[r²SCAN+rVV10] SiO2(101) (α-cristobalite, 4.9 single silanols/nm²), band of the Si-O stretch of OH bonded to Hf and Si (one mode per cell) at the reacting site after the step Hf-O-H* + Zr(NMe2)4 → Hf-O-Zr(NMe2)3* + HNMe2 (earlier: HfCl4 binds at O-H and loses Cl as HCl, then H2O replaces the grafted group's Cl with OH, releasing HCl (three times)), A_cell = 1.6 nm² (remark: not checked against measurements; the product may have lower forms): infrared intensity (per cell, field normal to the surface) = 19 km/mol